crystal	case	theory	remark	titanium 2p3/2 core-electron binding energy shift (ΔCEBE) from the same level in the substrate [eV]
fluorinated anatase TiO₂(101), with 5.2 terminal F and 5.2 bridging F per nm²	surface Ti atom (bonded to 4 O and F, and to I of the adsorbate; 1.7 Å below the adsorbate-free surface's top heavy atom) beside reacted SiH2I2 (split into FH2ISi (with F from the slab, with no bond to the surface) and I (on Ti)), adsorption density 0.86 nm⁻²	PBEsol ΔSCF on r²SCAN+rVV10 geometries	its lab check passed, but had no case like this; other products may be lower; less sure, as electrons probably drifted into a level that the hole pulls down; less sure for a transition metal in a compound	-0.20